v2-sregTM gives Fe5Co3NiPd in Cm, monoclinic (+1.5% uniaxial strain along [010]) a calculated band gap of 0.00 eV.
HSE06 predicts that Ti2FePt9 in P4/mmm, tetragonal (remark: not the ground state) has a calculated band gap of 0.00 eV.